sarcopside Fe3(PO4)2 | HSE06, on the structure from r2SCAN+U, of the electrons alone, at long wavelengths | birefringence 0.068 | refractive index 1.734 [expt.: refractive index 1.73 (sarcopside, at 589 nm, greatest principal value, natural mineral)]
rhombohedral CaZrN2 in R-3m, rhombohedral | AMSET (on HSE06's bands) | mobility of electrons in the photodiode 317.7 cm²/(V s) | mobility of holes in the photodiode 146.9 cm²/(V s)
rhombohedral SrZrP2 in R-3m, rhombohedral | r²SCAN | volume 23.1 Å³ per atom
(10-11)-oriented rhombohedral CaAu8Bi3 surface in R3m, rhombohedral | r2SCAN+rVV10 (remark: perhaps lowered by a distortion) | surface energy 0.99 J/m²